Computed values

| formula | case | functional | remark | result |
|---|---|---|---|---|
| gaseous ZrBr2 | name: zirconium dibromide | r²SCAN-D4//ωB97X-D3(BJ) | not checked against measurements; a ground state's spin is unsure; this method's vertical and adiabatic electronic energies are in an impossible order, so at least one is poor | adiabatic electron affinity E_ea 1.19 eV |
| gaseous Mg(EtCp)(OH) | name: (ethylcyclopentadienyl)(hydroxo)magnesium | ωB97M-V//ωB97X-D3(BJ) | not checked against measurements; the ion is at best metastable | adiabatic electron affinity E_ea -0.01 eV; anion vertical detachment energy 0.57 eV |
| gaseous GaCp2 | name: bis(cyclopentadienyl)gallium | ωB97M-V//ωB97X-D3(BJ) | not checked against measurements | adiabatic EA with rearrangement of the anion 2.78 eV |
| gaseous Hf(NMe2)3(SMe) | name: tris(dimethylamido)(methanethiolato)hafnium | B2GP-PLYP-D3(BJ)//ωB97X-D3(BJ) | not checked against measurements; the ion is at best metastable | adiabatic electron affinity E_ea -0.43 eV; anion vertical detachment energy 0.29 eV |